DFT results

formula & space group & system & theory & remark & result \\
\hline
Ge$_2$Si$_5$Sn$_3$ & No. 44 & - & PET-MAD-S 1.6 (machine-learned potential) & - & B$_0$ 66 GPa \\
B$_2$CSe & No. 122 & keeping the B$_2$CS lattice & mBEEF & - & computed minimum direct energy gap 1.114 eV \\
O$_4$Pb$_2$Ti & No. 139 & - & RS-DDH & - & computed minimum direct energy gap 2.500 eV \\
Ga$_2$Mg$_3$O$_6$ & No. 160 & - & HSE06 & - & computed minimum direct energy gap 4.393 eV; modulus of rigidity (Hill average) 52.95 GPa; Young's modulus (Voigt–Reuss–Hill average) 143.2 GPa; elastic tensor component C$_{11}$ 239.2 GPa; elastic tensor component C$_{12}$ 157.1 GPa; elastic tensor component C$_{13}$ 98.78 GPa \\
Ag$_2$Mo & No. 71 & - & r2SCAN+D3(BJ) & - & formation enthalpy 0.66 eV/atom \\
PtAg3 & Pm-3m & +1.2% shear strain between [001] and [110] & r2SCAN-L & - & electronic density of states near the Fermi level (within about 0.2 eV) 0.261 states/eV per atom; average Fermi velocity 9.189 10⁵ m/s; E$_{strained}$ − E$_{unstrained}$ 0.321 meV/atom; τ$_{shear}$ 0.567 GPa \\
Mn$_5$Sn$_6$ & No. 71 & - & r2SCAN & not the ground state; doubtful: it relaxed to a cell whose proportions differ from the given one's by over 8% & net spin moment 1.83 Bohr magnetons per atom \\
HfZrTi6N8 & Fmmm & - & OFR2 & - & computed E$_{gap}$ 0.00 eV \\